Computed values

FeRu3Si4 (space group Im-3m); WC (remark: doubtful: it includes the strain energy of another functional's geometry); alloy formation enthalpy from the Pm-3m parent compounds FeSi and RuSi: 46.83 meV/atom